Calculated properties

crystal	symmetry	system	functional	remark	highest Γ-point phonon frequency [cm^-1]
HfAuCu₄	F4̄3m	external pressure of 2 GPa	PBEsol	without LO-TO splitting	354